First-principles data

PBEsol run on Hf3NP (Cmcm, no. 63) (remark: without LO-TO splitting) finished: maximum zone-center phonon frequency (no LO-TO splitting) = 602 1/cm